Calculated properties

Crystal & Case & Functional & Remark & Result \\
\hline
β-Si3N4 (0001) with surface densities of 6.0 nm⁻² for NH2 and 6.0 nm⁻² for NH & C atom (in C6H18N3Zr; bonded to 2 H, N and C; one of 2 alike) of the adsorbed product of the step N-Zr(NEtMe)3* + NH3 → N-Zr(NH2)(NEtMe)2* + HNEtMe (earlier: Zr(NEtMe)4 binds at N-H and loses NEtMe as HNEtMe), at a coverage of 0.67/nm² & PBEsol ΔSCF on r2SCAN+rVV10 geometries & not checked against measurements; the product may have lower forms & C 1s CLS relative to the free Zr(NEtMe)4 molecule, C bound to 2 H, N and C -1.52 eV \\
gaseous hexafluorobutadiene (C4F6) & C atom (bonded to 2 C and F; one of 2 alike), isolated, in vacuum & all-electron r2SCAN ΔSCF on r2SCAN+rVV10 geometries & - & XPS chemical shift of C 1s vs. C bonded to 4 H in CH4(g) 3.19 eV \\
(100) surface of Si0.5Ge0.5 with each dimer capped by OH at silicon and H at germanium, the groups alternating sides along the row & C atom (in C2H4; bonded to 2 H and C, and to Si of the surface) of reacted C2H4 (inserted into a surface Ge-Si bond), at a coverage of 0.82/nm² & HSE06 ΔSCF on r2SCAN+rVV10 geometries & not checked against measurements; one random arrangement of the alloy; other products may be lower & C 1s binding energy minus that of C bonded to 2 H and C in gaseous C2H4 -2.38 eV \\
bare (0001)-oriented titanium surface & C atom (in C6H12NSi2; bonded to 3 H and Si; C-Si 1.86 Å) of reacted SiMe3(NHSiMe3) (split into C6H12NSi2 (on Ti) and 7 × H (on Ti)), at a coverage of 0.84/nm² & RPBE ΔSCF on r2SCAN+rVV10 geometries & not checked against measurements; other products may be lower; the hole is probably overscreened in this small cell; a charge-transfer final state, so the main line may lie higher & core-level C 1s binding-energy shift (relative to C bonded to 3 H and Si in gaseous SiMe3(NHSiMe3), after adding the adsorbate-free surface's work function) -0.47 eV \\
fluorinated (-111) surface of monoclinic HfO2 with 18.3 F atoms per nm² & C atom (bonded to 2 C and F; one of 2 alike) of intact adsorbed hexafluorobutadiene, at a coverage of 0.76/nm² & PBEsol ΔSCF on r2SCAN+rVV10 geometries & not checked against measurements; the surface is metastable, as it has a lower form & C 1s ΔBE relative to C bonded to 2 C and F in the isolated gas-phase C4F6 molecule -0.60 eV \\
hydroxylated α-Al2O3(0001) surface with 15.3 bridging OH groups per nm² & C atom (in C5CrO5; bonded to O and Cr; one of 5 alike) of the adsorbed product of the step Cr(CO)6 → Cr(CO)5* + CO, at a coverage of 0.73/nm² & r2SCAN ΔSCF on r2SCAN+rVV10 geometries & not checked against measurements; the product may have lower forms; less sure, as electrons probably drifted into a level that the hole pulls down & C 1s core-level shift (CLS) from the C with O and Cr as bonded neighbors in an isolated Cr(CO)6 molecule -2.15 eV; C 1s final-state shift referenced to the C bonded to Cr and O in Cr(CO)6(g) -0.89 eV \\
hydroxylated α-cristobalite SiO2(101) (single silanols, 4.9 OH/nm²) & C atom (in C5H7NiO2; bonded to O and 2 C; one of 2 alike) of the adsorbed product of the step O-H* + Ni(acac)2 → O-Ni(acac)* + Hacac, at a coverage of 0.61/nm² & HSE06 ΔSCF on r2SCAN+rVV10 geometries & not checked against measurements; the product may have lower forms & core-level C 1s binding-energy shift (relative to C bonded to O and 2 C in gaseous Ni(acac)2) 0.72 eV \\
SiO2 on 4H-SiC(11-20) & C atom (bonded to 3 Si at 1.77 to 1.78 Å; 2.1 Å from the defect's centre; 2.0 Å into the 4H-SiC from the interface) at a Si vacancy (charge -3; spin moment 1 μB; 3.8 Å into the 4H-SiC from the interface) in a stack & HSE06 ΔSCF & atoms' shifts narrowly missed their lab check; one small model of the interface; the mean of any spin-split line & C 1s binding energy shift with respect to the same atom without the defect -3.20 eV \\
4H-SiC & complex formed by an arsenic-on-silicon substitution and a sulfur-on-carbon substitution (As_Si–S_C), 4H polytype, charge +1, on the Si site with 4 C at 1.89 to 1.90 Å and the C site with 4 Si at 1.88 to 1.90 Å, atom: C with 3 Si at 1.86 to 1.92 Å and 1 As at 1.92 Å, 1.9 Å from the defect & HSE06 ΔSCF on r2SCAN geometries & such values missed their lab check & ΔE_B(C 1s) relative to the same site in the perfect lattice 0.62 eV; C 1s core-level shift with respect to the site-averaged pristine bulk value 0.64 eV \\
clean (-111)-oriented monoclinic ZrO2 surface & C atom (in C4H9O; bonded to 3 H and C; one of 3 alike) of reacted tBuOH (split into C4H9O (on Zr) and H (on O)), at a coverage of 0.75/nm² & r2SCAN ΔSCF on r2SCAN+rVV10 geometries & not checked against measurements; other products may be lower & core-level C 1s binding-energy shift (relative to C bonded to 3 H and C in gaseous tBuOH) -0.84 eV; initial-state part of the C 1s shift (relative to C bonded to 3 H and C in gaseous tBuOH) 0.24 eV; final-state (screening) part of the C 1s shift (relative to C bonded to 3 H and C in gaseous tBuOH) -1.08 eV \\
bare (111)-oriented copper surface & C atom (bonded to H and 2 C; one of 3 alike) of intact adsorbed pyridine, at a coverage of 1.14/nm² & RPBE ΔSCF on r2SCAN+rVV10 geometries & not checked against measurements; a charge-transfer final state, so the main line may lie higher & core-level C 1s binding-energy shift (relative to C bonded to H and 2 C in gaseous pyridine, a mean over 3 such atoms, after adding the adsorbate-free surface's work function) -1.14 eV \\
bare cubic TaN(100), distorted & C atom (bonded to 3 H and N; one of 2 alike) of intact adsorbed HNMe2, coverage 0.65 per nm² & r2SCAN ΔSCF on r2SCAN+rVV10 geometries & not checked against measurements; the thin slab distorts; the surface is metastable, as it has a lower form; the slab is probably too thin, so it may be 0.4 eV off & core-level C 1s binding-energy shift (relative to C bonded to 3 H and N in gaseous HNMe2, after adding the adsorbate-free surface's work function) -1.11 eV; initial-state part of the C 1s shift (relative to C bonded to 3 H and N in gaseous HNMe2, after adding the adsorbate-free surface's work function) 1.21 eV; final-state (screening) part of the C 1s shift (relative to C bonded to 3 H and N in gaseous HNMe2, after adding the adsorbate-free surface's work function) -2.32 eV \\